baddeleyite-type hafnium(IV) oxide, Ti-N pair (Ti_Hf–N_O), charge +2, spin 1/2, on the O site with 3 Hf at a mean 2.08 Å, about C1 symmetry, nucleus: O with 1 Ti at 1.93 Å and 2 Hf at 2.13 to 2.20 Å, 2.46 Å from the atom with the most spin
functional: DFT-HSE06
¹⁷O Fermi contact term: -12.2 MHz
¹⁷O dipolar hyperfine coupling T (A∥ = a_iso + 2T): -9.33 MHz
¹⁷O C_Q: -1.93 MHz
asymmetry of the EFG tensor: 0.39
spin density integrated over the atom's Voronoi cell: 0.056 electrons
s-orbital spin population in the atom's PAW sphere: 0.002 electrons

α-Al2O3 [R-3c], Ga on Al's site next to La on Al's site, charge +2, spin 1, about C1 symmetry, nucleus: O with 4 Al at 1.87 to 2.24 Å and 1 O at 2.11 Å, 7.3 Å from the atom with the most spin
functional: DD-PBE0 on HSE06 geometries
¹⁷O Fermi contact term: -31.6 MHz
¹⁷O dipolar hyperfine coupling T (A∥ = a_iso + 2T): -48.5 MHz
¹⁷O C_Q: -10.1 MHz
spin density integrated over the atom's Voronoi cell: 0.592 electrons